Task: estimate the PBEsol ΔSCF on r²SCAN geometries result for a nitrogen dopant on an oxygen site (N_O) in α-Al2O3 in No. 167 (charge -1, atom: Al with 1 N at 1.82 Å and 5 O at 1.88 to 2.03 Å, 1.8 Å from the defect) (remark: such values missed their lab check, which had only other elements).
Answer: Al 2p core-level shift relative to the perfect crystal -1.12 eV

Q: What does HSE06 ΔSCF on r²SCAN geometries give for an arsenic dopant on an aluminum site (As_Al) in wurtzite AlN in No. 186 (charge -2, atom: Al with 5 N at 1.93 to 2.08 Å, 4.6 Å from the defect) (remark: such values missed their lab check, which had only other elements)?
A: The Al 2p core-level shift relative to the perfect crystal is -0.82 eV.